DFT results

1. MgCdS2 (R3m): DFT (r2SCAN) theoretical band gap 2.42 eV
2. In4AlP5 (Cm), neutral P vacancy (site 2 of 5), 30-atom cell: DFT (PBEsol) (remark: doubtful: the moment doesn't fit the electron count, so bands are partly filled on this k-mesh) net spin moment of the cell 0.504 μB, largest spin moment on one atom 0.052 μB
3. TlGaSeTe, As atom occupying a Te lattice site (As_Te) in a sheet, 25% As: PBE+D3(BJ) density of states within about 0.4 eV of the Fermi level 0.147 states/eV per atom
4. Pt3Zn3Ge2 (Pm): DFT (PBE) density of states within about 0.4 eV of the Fermi level 0.322 states/eV per atom
5. ZrV2O6H2, neutral H vacancy (Vac_H) in a sheet, 33-atom cell: DFT (PBE) (remark: doubtful) ionization potential 5.79 eV
6. AgGa4 (Ccce): DFT (LDA) density of states within about 0.4 eV of the Fermi level 0.349 states/eV per atom
7. ZrGa2 (Cmmm), (010) surface, 19.5 Å film: DFT (PBE) surface energy 1.19 J/m2
8. CaN2 (calcium diazenide) (I4/mmm), C atom occupying a N lattice site (C_N), 25% C: DFT (r2SCAN) density of states within about 0.4 eV of the Fermi level 0.351 states/eV per atom